Computed values

Task: estimate the r2SCAN meta-GGA result for the Mn_{Ga}-B_{Ga} associate in gallium(III) nitride (charge 0, C1 symmetry, local vibrational mode: the 7th highest of 9, in a phonon gap).
Answer: squared amplitude of the normalised mass-weighted eigenvector on one N atom at a distance of 1.62 Å from the defect B 0.06 and fraction of the mode's kinetic energy on a nearby Mn atom 0.04

Task: estimate the r2SCAN meta-GGA result for the C_{Si}-B_{Si} associate in 3C-silicon carbide [No. 216] (3C polytype, charge 0, Cs symmetry, local vibrational mode: the 4th highest of 6, mostly of atoms other than the defect's C and B, in a phonon gap).
Answer: kinetic energy fraction of the mode localised on the 3rd largest contributor of the 3 C neighbours at 1.65 Å from the defect B 0.04 and fraction of the mode's kinetic energy on a nearby C atom 0.02

Task: estimate the r2SCAN meta-GGA result for the Si_{In}-Be_{In} associate in indium(III) phosphide (charge 0, Cs symmetry, local vibrational mode: the 7th highest of 12 found about its light atoms, mostly of atoms other than the defect's Be and Si, in a phonon gap) (remark: further local modes may be missing; the cell may be too small).
Answer: squared amplitude of the normalised mass-weighted eigenvector on a P atom 2.24 Å from the defect Be, smaller of 2 such values 0.07 and KE(defect Be)/KE(mode) 0.04